Computed values

(0 0 1) Al2Zn3Pd2 surface (C2/m), 12.6 Å thick film / BLYP (remark: doubtful: it includes the strain energy of another functional's geometry) / surface energy γ 0.79 J/m^2
(1 1 0) Fe4MoV5 surface (P4/mmm), 6.2 Å thick film / PBEsol / surface energy γ 2.73 J/m^2
PuOBr (P4/nmm), (100) surface, 4.0 Å film / HSE06 (remark: doubtful: it includes the strain energy of another functional's geometry) / surface energy γ 0.30 J/m^2
(10-10) CuPt3Sc3Ge2 surface (P-62m), 5.7 Å thick film / r2SCAN / surface energy γ 1.84 J/m^2
(0 0 1) In6Au2Pd surface (Immm), 13.7 Å thick film / PBEsol / surface energy γ 0.77 J/m^2
(11-20) AuV4C2S surface (P-6m2), 7.5 Å thick film / PBEsol / surface energy γ 2.50 J/m^2
OsGa2 (Fddd), (001) surface, 8.7 Å film / r2SCAN / surface energy γ 1.96 J/m^2
(10-10) Mo3W5 surface (R32), 6.1 Å thick film / r2SCAN+SOC (remark: doubtful: it includes the strain energy of another functional's geometry) / surface energy γ 3.59 J/m^2
Fe (R-3m), (0001) surface, 3.9 Å film / LDA (remark: doubtful: it includes the strain energy of another functional's geometry) / surface energy γ 3.25 J/m^2 [experimental value: Fe (phase not stated): mean surface energy 2.08 J/m² (at melting point)]
Ru5Co2 (R-3m), (11-20) surface, 4.0 Å film / PBEsol / surface energy γ 3.04 J/m^2
(1 0 0) CaCs2Cl2I2 surface (I4/mmm), 10.8 Å thick film / r2SCAN+D4 / surface energy γ 0.24 J/m^2
(1 0 0) Pd4Pt4Fe surface (I4/mmm), 8.2 Å thick film / r2SCAN / surface energy γ 2.07 J/m^2
CaSnO3 (calcium metastannate) (R-3), (11-20)-oriented surface, 11.0 Å thick film / PBEsol / surface energy γ 1.20 J/m^2
β-Cr2N (P-31m), (10-10) surface, 16.3 Å film / optPBE-vdW (remark: doubtful: it includes the strain energy of another functional's geometry) / surface energy γ 2.56 J/m^2
(1 0 0) Ag3MnSe4 surface (I-42m), 14.6 Å thick film / AM05 (remark: doubtful: it includes the strain energy of another functional's geometry) / surface energy γ 0.08 J/m^2
(1 0 0) Zn3BeTe4 surface (I-42m), 14.9 Å thick film / HISS (remark: doubtful: it includes the strain energy of another functional's geometry) / surface energy γ 0.92 J/m^2
Pt4Pd3 (Immm), (100) surface, 4.1 Å film / PBEsol / surface energy γ 2.29 J/m^2
CaTa2O6 (C2/m), (010) surface, 5.7 Å film / r2SCAN+D3(BJ)-ATM / surface energy γ 1.26 J/m^2
(1 0 0) Mn2YGe2 surface (I4/mmm), 5.8 Å thick film / r2SCAN (remark: doubtful) / surface energy γ 1.56 J/m^2
(0 0 1) Cd3O2Cl2 surface (P2_1/c), 14.9 Å thick film / r2SCAN / surface energy γ 0.71 J/m^2
Ca3La2 (R-3m), (11-20) surface, 7.5 Å film / BEEF-vdW (remark: doubtful: it includes the strain energy of another functional's geometry) / surface energy γ 0.70 J/m^2
SnHg3S4 (I-42m), (100) surface, 6.0 Å film / PBEsol / surface energy γ 0.27 J/m^2
Fe5Co4 (I4/mmm), (110) surface, 5.9 Å film / EAM (force field) / surface energy γ 1.69 J/m^2
(10-10) In3Se surface (R-3m), 6.8 Å thick film / HISS (remark: doubtful: it includes the strain energy of another functional's geometry) / surface energy γ 0.29 J/m^2
IrPdCuGa (F-43m), (110) surface, 8.4 Å film / r2SCAN / surface energy γ 1.76 J/m^2
(11-20) NiRu3Mo2 surface (P3m1), 6.8 Å thick film / r2SCAN / surface energy γ 2.84 J/m^2
D022 NbAl3 (I4/mmm), (100) surface, 9.6 Å film / HSE06 (remark: doubtful: it includes the strain energy of another functional's geometry) / surface energy γ 2.22 J/m^2
(0 1 0) InSnAgSe3 surface (Cmcm), 13.4 Å thick film / PET-MAD-S 1.6+D3(BJ) (machine-learned potential) / surface energy γ 0.32 J/m^2
Ti2TaGe (P4/mmm), (110) surface, 7.0 Å film / HSE12+SOC (remark: doubtful: it includes the strain energy of another functional's geometry) / surface energy γ 2.08 J/m^2
Ca2LaBiO6 (R-3), (11-20) surface, 9.0 Å film / PBEsol+D3(BJ) (remark: doubtful: it includes the strain energy of another functional's geometry) / surface energy γ 1.33 J/m^2
(1 0 0) Zn2Rh5Ti surface (I4/mmm), 3.9 Å thick film / r2SCAN / surface energy γ 2.28 J/m^2
Au3Ag3Al2 (P-62m), (10-10) surface, 18.8 Å film / EAM (force field) / surface energy γ 0.99 J/m^2